[DFT (LDA)] polar Pca2₁ phase of HfO2 with 6.25 cat.% Al and 6.25 cat.% Ta, (001) film, 0% biaxial strain, one Hf28Al2Ta2O64 SQS (remark: not checked against measurements): calculated bandgap energy (counting any defect levels) = 3.76 eV